DFT results

Mn3FeRh4PdHg3 [Pmm2, no. 25] by r²SCAN -> mean surface energy of the equilibrium shape 0.74 J/m², share of the equilibrium shape on its main form of face 65 %, flatness of the equilibrium shape 3.67, elongation of the equilibrium shape 1, sphericity of the equilibrium shape 0.70, formation energy of a 5 nm particle -0.138 eV per atom